When AgZn₃GaS₅ in P1 is calculated with r2SCAN+rVV10, the density is 4.41 g/cm³, the energy above competing phases is 13 meV/atom and the cohesive energy is 3.48 eV/atom.
We ran RPA, on RPBE's structures on BaPd₂Au₃(101̄1) surface in P6/mmm and found that its adsorption energy of OH in the RPA is -0.44 eV.
When Zr₃BiTe(001) surface in P2₁/m is calculated with the study of adsorption in HSE06+D4 (starting from r2SCAN's structures), the adsorption energy of H by HSE06+D4 is -0.89 eV.
When alpha-BaCu₂Se₂ is calculated with HSE06+D3, the net moment is 0.00 μB per atom.
When HfZr₃CN₃ in Pm3̄m is calculated with r²SCAN, the density is 8.62 g/cm³, the energy above competing phases is 30 meV/atom, the cohesive energy is 7.40 eV/atom and the states at Fermi level is 0.29 per eV per atom.
When TaSeS in P3m1 is calculated with r2SCAN+rVV10, the volume is 20.7 Å³ per atom.
We ran the study of adsorption in BEEF-vdW (on RPBE's structures) on the (10-12) surface of Zr2TiC3 in P-3m1 and found that its spread of the adsorption energy of H over BEEF-vdW's ensemble is 0.12 eV.
We ran r²SCAN on Pt2Mo-type MoNi₂ in Immm and found that its shear modulus is 103 GPa and its Young's modulus is 272 GPa.
We ran HSE on Cu₁₆CoGa₁₅Se₂₄S₈ in P1 and found that its computed band gap is 0.00 eV.
When LaRhS₃ in Pnma is calculated with r2SCAN+rVV10, the volume is 19.3 Å³ per atom.
When the (02-21) surface of Li3Mg5PbBi3 in R3m is calculated with r²SCAN, the surface energy is 0.43 J/m².
We ran r2SCAN, without spin-orbit coupling, averaged at 300 K, over all directions on SiTe in Cmc2₁ and found that its mean hole mass is 0.45 mₑ.
When La₂N₂S in C2/c is calculated with r2SCAN+rVV10, the shear modulus is 57 GPa and the Young's modulus is 143 GPa.
When LaMn₃V₄O₁₂ in Im3̄ is calculated with r2SCAN+U, the net moment is 1.00 μB per atom.
We ran HSE on ZrSi₂O₆ in C2/c and found that its computed least direct gap is 6.01 eV, its computed band gap with spin-orbit coupling is 5.96 eV, its density is 3.37 g/cm³ and its energy above competing phases is 70 meV/atom.
When Ti9SnO20 in C2/m is calculated with HSE, the volume is 10.5 Å³ per atom.
When Zn₆VO₄(PO₄)₃ in P1 is calculated with r2SCAN for the defects, against the other code's G0W0 band edges, the p-type doping limit above G0W0's valence-band top is 2.70 eV.
We ran r²SCAN on Ba₃Au₃Zn in Imm2 and found that its volume is 31.7 Å³ per atom.
We ran r²SCAN on PbSe2 in I4/mcm and found that its net moment is 0.00 μB per atom.
When CrTiO4 in Cmmm is calculated with r2SCAN+U, the density is 4.51 g/cm³, the energy above competing phases is 52 meV/atom and the states at Fermi level is 0.09 per eV per atom.
When Mn replacing Sn in ordered Sn₀.₅Ge₀.₂₅Si₀.₂₅ in I4̄2d is calculated with the study of a defect (r2SCAN, against HSE06's band edges), the defect's formation energy in mid-gap, under the growth that favours it is 1.56 eV.
We ran r2SCANh on CdBeO₂ in I4̄2d and found that its computed band gap is 2.75 eV.
We ran r²SCAN on ZrAgIn in P6̄m2 and found that its shear modulus is 54 GPa and its Young's modulus is 138 GPa.
We ran r2SCAN+rVV10 on BaZr(AsO₄)₂(201) surface in C2/m and found that its surface energy is 0.72 J/m².
When YV₃O₉ in C2/c is calculated with r²SCAN, the shear modulus is 17 GPa and the Young's modulus is 42 GPa.
We ran r2SCAN+rVV10 on La₂Ir₂Sn in C2/c and found that its shear modulus is 35 GPa and its Young's modulus is 95 GPa.
When the (110) surface of Zn2Sn2AsP3 in C2 is calculated with r²SCAN (remark: may be polar), the surface energy is 0.89 J/m².
We ran r²SCAN on the neutral O vacancy in double perovskite Ca₂ScSbO₆ and found that its change of the net moment by a vacancy is 0.00 μB.
We ran LDA on BaNiGe in Pnma and found that its computed band gap is 0.00 eV.
We ran r2SCAN+rVV10 on Li7Ti7Nb5O30 in P3 and found that its net moment is 0.00 μB per atom.
We ran HSE on Cd₂Sn₂SbP₃ in C2 and found that its computed band gap is 0.75 eV.
We ran r²SCAN on Mn₃Co₄Ge in I4/mmm and found that its net moment is 1.63 μB per atom.